Computed values

We ran r²SCAN on 3C-Ag and found that its density of states within about 0.2 eV of the Fermi level is 0.257 states/eV per atom, its mean Fermi velocity is 14.73 10⁵ m/s, its Drude plasma energy (mean over directions) is 9.329 eV and its resistivity times mean free path, ρλ (mean over directions) is 8.521 10⁻¹⁶ Ω m². As measured, Ag (Fm-3m) has a plasma energy of 9 eV (approximate, Drude plasma energy).

We ran BEEF-vdW on Ta2Nb2AsN3 (Pmm2) (-0.8% biaxial strain in the (001) plane) and found that its density of states within about 0.2 eV of the Fermi level is 0.120 states/eV per atom, its energy relative to the unstrained cell is 2.916 meV/atom and its mean in-plane stress, positive in tension is -4.405 GPa.

We ran PBEsol+SOC on tetragonal WRuIr₂ (I4̄m2, No. 119) and found that its density of states within about 0.2 eV of the Fermi level is 0.749 states/eV per atom.

When trigonal Pb₂HgSTe₂ (P3̄m1, No. 164) is calculated with r²SCAN, the density of states within about 0.2 eV of the Fermi level is 0.094 states/eV per atom.

When Ba2CuO4 (I4/mmm) is calculated with WC, the density of states within about 0.2 eV of the Fermi level is 0.612 states/eV per atom.

When rhombohedral CuInSn (R3̄m, No. 166) is calculated with GGA-PBEsol, the density of states within about 0.2 eV of the Fermi level is 0.378 states/eV per atom, the Drude plasma energy (mean over directions) is 7.420 eV, the Drude plasma energy (in the basal plane) is 7.345 eV, the Drude plasma energy (along c) is 7.568 eV, the resistivity times mean free path, ρλ (mean over directions) is 10.31 10⁻¹⁶ Ω m² and the resistivity times mean free path, ρλ (in the basal plane) is 10.30 10⁻¹⁶ Ω m².

When Sc3MgIn2 (P4/mmm) is calculated with r²SCAN, the density of states within about 0.2 eV of the Fermi level is 0.673 states/eV per atom, the Drude plasma energy (mean over directions) is 2.763 eV, the Drude plasma energy (in the basal plane) is 3.075 eV, the Drude plasma energy (along c) is 1.998 eV, the resistivity times mean free path, ρλ (mean over directions) is 22.32 10⁻¹⁶ Ω m² and the resistivity times mean free path, ρλ (in the basal plane) is 18.75 10⁻¹⁶ Ω m².

When LaCoZnGa2 (I-4m2) is calculated with optB88-vdW, the density of states within about 0.2 eV of the Fermi level is 0.946 states/eV per atom, the spin polarisation near the Fermi level is -29.83 % and the largest spin moment on one atom is 1.087 μB.

We ran GGA-PBEsol on hexagonal RuAu₃ (P6̄m2, No. 187) and found that its density of states within about 0.2 eV of the Fermi level is 0.809 states/eV per atom, its mean Fermi velocity is 4.392 10⁵ m/s, its spin polarisation near the Fermi level is 14.97 % and its largest spin moment on one atom is 0.964 μB.

We ran MS-PBEl on C40 NbSi2 (P6422) and found that its density of states within about 0.2 eV of the Fermi level is 0.371 states/eV per atom.

We ran BEEF-vdW on NiAs-type AlAs (+2% [0001] uniaxial strain, lateral dimensions fixed) and found that its density of states within about 0.2 eV of the Fermi level is 0.235 states/eV per atom, its mean Fermi velocity is 6.141 10⁵ m/s, its energy relative to the unstrained cell is 2.994 meV/atom and its uniaxial stress, positive in tension is 2.482 GPa.

When tetragonal WNi₃In₂ (P4/mmm, No. 123) is calculated with MS0, the density of states within about 0.2 eV of the Fermi level is 0.660 states/eV per atom.